According to SOGGA, a (001)-oriented surface of orthorhombic Pd2Ni (#71) (slab thickness = 12.2 Å) has a magnetic moment of 0.5 μB/atom.